{"compound": "AlN(0001) slab with three F adatoms per four first-layer Al atoms", "system": "surface Al atom (bonded to F and 3 N; 1.7 Å below the adsorbate-free surface's top heavy atom; one of 3 alike) beside intact adsorbed pyridine, coverage 1.00 per nm²", "method": "r2SCAN ΔSCF on r2SCAN+rVV10 geometries", "remark": "its lab check passed, but had no case like this; the slab has an unscreened polarization field; a bond of the surface opens", "Al 2p3/2 core-level shift from the substrate line (final-state part only) [eV]": 0.39}